Calculated properties

Crystal & System & Functional & Zn(4s) character of the hole left by vertical ionisation [%] & N(2p) character of the hole left by vertical ionisation [%] & Vacated-MO fraction outside the free atoms' occupied AO shells (vertical ionization) [%] & rms radius of the orbital vacated by ionization without geometry relaxation [Å] \\
\hline
gaseous Zn(NHtBu) & name: (tert-butylamido)zinc & ωB97M-V//ωB97X-D3(BJ) & 62 & 18 & 12 & 1.9 \\